{"formula": "W segregated at the Σ3 (112)[1-10] symmetric tilt grain boundary in fcc Cu", "case": "solute on the Cu site 2.0 Å away from the interface plane, boundary area of 0.63 nm² per solute atom", "xc": "r²SCAN", "remark": "this method missed its lab check", "segregation energy from a substitutional site in bulk Cu (negative if bound) [eV]": 0.05}